First-principles data

At the DFT-LDA level, NbTi3Si8 (Pmm2) (remark: doubtful: the average over energy may be far from the value at the Fermi level itself, and can even change the other way) shows an average DOS within approximately ±0.4 eV of the Fermi level of 0.333 states/eV per atom.
According to PBE+D3(BJ), Bi3SbTe6 (Pm, #6) has a minimum distance from Bi to its nearest neighbors of 3.044 Å and a longest Bi–X distance (X = first-shell neighbor) of 3.246 Å.